gold monochloride, 2D sheet
functional: HSE06
VBM depth below vacuum: 6.55 eV

ordered Li0.5Na0.5CoO2 [No. 12]
functional: PBEsol
mean bond length between the Na site and its 6 nearest neighbours: 2.239 Å

Au3Ag2Pt [No. 99]
functional: PET-OMat-S (machine-learned potential)
single-crystal elastic constant C44: 29.34 GPa

Rb2K2Mn2O5 [P21/c]
functional: PBE+U
maximum local spin moment: 3.980 μ_B